Calculated properties

When interstitial I in CoSi (space group No. 198) (I takes a site of Si and pushes that atom out, under 1 bar each of HI and H2, if no compound forms) is calculated with r²SCAN (remark: not checked against measurements; the small cell strains the interstitial, raising its energy), the log10 of the iodine solubility (atoms per host atom) at 100 °C is -173.0, the log10 of the iodine solubility (atoms per host atom) at 400 °C is -98.3 and the log10 of the iodine solubility (atoms per host atom) at 800 °C is -63.6.